First-principles data

PET-MAD-S 1.6 (machine-learned potential) gives a (100)-oriented NbO<sub>4</sub>Ti surface (Cmmm, No. 65) (13.4 Å film) a specific surface energy of 0.66 J m-2.

PBEsol predicts that a (010)-oriented GeNi<sub>2</sub> surface (Pnma, No. 62) (5.7 Å film) has a D(E) averaged from about 0.2 eV below to about 0.2 eV above E<sub>F</sub> of 0.659 states/eV per atom.